DFT results

| compound | symmetry | functional | remark | result |
|---|---|---|---|---|
| HfSnS2Se2 | Cm | HSE06+D3(BJ) | - | GH 24.95 GPa; polycrystalline Young's modulus (Hill) 62.20 GPa; ν (Hill average) 0.246 |
| NiIr5 | P4/mmm | HSE06 | without LO-TO splitting | highest Γ-point phonon frequency 270 cm⁻¹ |
| Ga2CuRu | Fm-3m | MS-B86bl | - | atomic volume 13.4 Å3/atom |
| ordered TaGe0.25Sn0.75 | P-43m | r²SCAN | - | minimum optical phonon frequency ω_min at the Γ point (imaginary modes negative) -46.46 cm⁻¹ |